First-principles data

LiAg3Cu2P2S8 (space group C2, no. 5) by r2SCAN => V/N 19.4 Å3/atom
Y4FeZn3 (space group P4/mmm) by r²SCAN+rVV10 => largest single-site spin moment (m_max) 2.799 μB
MnFe5PtPd (space group Amm2, no. 38), gold-on-palladium substitution, sublattice concentration 1/4 by PBEsol (remark: doubtful: it relaxed to a cell whose proportions differ from the given one's by over 8%) => substitution energy E_sub 0.33 eV
PdNi3In6 (space group P3m1, no. 156), (11-20) facet, 4.4 Å slab by r2SCAN => nearest-neighbor distance averaged over all atoms 2.638 Å, height difference between the highest and lowest nuclei in the film 2.733 Å, shortest interatomic distance 2.581 Å
RhPt2Sn4 (space group R-3m), (10-11) surface, 3.6 Å film by r2SCAN => specific surface energy 0.88 J m-2
B4P2AsSb (space group P-4m2, no. 115) by DD-r²SCANH => calculated largest gap near E_F 1.363 eV, calculated HOMO-LUMO energy gap ΔE_HL 1.363 eV
Nb2Ru3Al (space group P4/mmm, no. 123), (101) facet, 11.7 Å slab by optB86b-vdW => work function φ 3.86 eV
tantalum arsenide (space group I4_1md, no. 109), niobium-on-arsenic substitution, sublattice concentration 1/18 by r²SCAN+rVV10+SOC (remark: doubtful: it includes the strain energy of another functional's geometry) => substitution energy E_sub 4.08 eV
SiP (space group R3m), sheet, 4 layers by r²SCAN+D3(BJ) => conduction-band effective mass 0.25 m0
SnSi3C2Ge2 (space group P3m1, no. 156), neutral germanium vacancy (site 2 of 2), 32-atom cell, chemical potentials of the pure elements by PBEsol (remark: doubtful) => formation energy E_f 1.09 eV
rhodium, neutral lattice vacancy, 27-atom cell, chemical potentials of the pure elements by PET-MAD-S 1.6 (machine-learned potential) => formation energy E_f 2.19 eV [measured: Rh (Fm-3m): vacancy formation energy 1.9 eV (from non-linear high-temperature specific heat, modulation calorimetry)]
LaPd4Ge2 (space group P4_2/mnm, no. 136), (001) facet, 7.9 Å slab by WC (remark: doubtful: it includes the strain energy of another functional's geometry) => specific surface energy 1.62 J m-2
ruthenium monoboride (space group P6_3/mmc, no. 194), (10-10) facet, 12.3 Å slab by HSE12s => density of electronic states g(E) within roughly 0.2 eV on either side of the Fermi level 0.278 states/eV per atom
Hf2Pt2GaBi (space group I-42d, no. 122) by r²SCAN+D3(BJ)-ATM => directionally averaged hole effective mass (harmonic mean) 0.347 m0
Rb2NaP (space group P6_3/mmc, no. 194), (10-10) facet, 4.6 Å slab by HSE06 => calculated bandgap 0.30 eV
WRuO4 (space group Cmmm, no. 65), (100) facet, 10.2 Å slab by PBEsol => density of electronic states g(E) within roughly 0.2 eV on either side of the Fermi level 0.596 states/eV per atom
Pd2AgSn2 (space group P-3m1, no. 164), (10-10) facet, 7.8 Å slab by PBEsol => work function φ 4.48 eV
Ga6Sn (space group P4/nbm, no. 125), (100) facet, 8.6 Å slab by r2SCAN => specific surface energy 0.55 J m-2
La3Ru2 (space group R-3c), K substituting for La, 1 in 18 by HSE06 => density of electronic states g(E) within roughly 0.4 eV on either side of the Fermi level 0.448 states/eV per atom
low-cristobalite aluminum phosphate (space group C222_1, no. 20), (110) facet, 5.1 Å slab by r2SCAN => calculated direct band gap 6.655 eV
ZnN4H8Cl2 (space group C2/m), Br substituting for Cl, 1 in 6 by HSE06 => substitution energy E_sub 0.31 eV
SrLa2Cu6, thin (10-10)-oriented layer, t_film ≈ 13 Å, surface ∥ parent {11-20}_hex by HSE06 => work function φ 3.13 eV
ScHfN2 (space group P4/mmm, no. 123), (110) facet, 4.5 Å slab by LDA => work function φ 2.09 eV
barium manganite (space group R3m, no. 160), neutral manganese vacancy (site 3 of 3), 30-atom cell, chemical potentials of the pure elements by optB88-vdW (remark: doubtful: it includes the strain energy of another functional's geometry) => formation energy E_f 5.96 eV